Calculated properties

At the PBEsol level, Na4Cd4P2BiSb in Pm (+3.38% shear strain between [100] and [010]) shows a mean nearest-neighbour (NN) spacing of 2.775 Å, a d$_{min}$(Bi–first shell) of 2.932 Å and a longest Bi bond length in the first coordination shell of 3.035 Å.
According to PBEsol, Ga$_{5}$AlB$_{2}$N$_{8}$ in #156 has a CBM effective mass of 0.30 m_e.
At the B3PW91 level, NaInCr$_{2}$O$_{8}$ in #12 shows a theoretical E$_{gap}$ of 4.11 eV.
According to PBEsol+DMFT, Ba$_{2}$ReNiO$_{6}$ in #225 has a largest long-lived d-shell local moment in the paramagnetic state of 1.883 μ_B and an instantaneous d-shell moment (maximum over sites) of 1.925 μ_B.
At the SCAN0 level, CsHgGaF$_{6}$ in #149 shows a theoretical E$_{gap}$ of 6.23 eV.
According to SevenNet-l3i5 (machine-learned potential), BaTaO$_{3}$ in #221 has a bulk modulus B of 183 GPa.
According to PBEsol, a 2D slab of WReS$_{4}$ has a density of states N(E) averaged over approximately E$_{F}$ ± 0.2 eV of 0.483 states/eV per atom.
At the r2SCAN+SOC level, TaTiSi$_{4}$ in #13 ((100) plane strained biaxially by +1.5%, remaining dimensions unchanged) shows a theoretical E$_{gap}$ of 0.00 eV.